Calculated properties

## AlW(BO3)2 in R-3
r²SCAN+U results
ΔEf: -2.62 eV atom⁻¹

## Ca2LuInSe4 in Cmmm
r²SCAN results
ΔEf: -1.85 eV atom⁻¹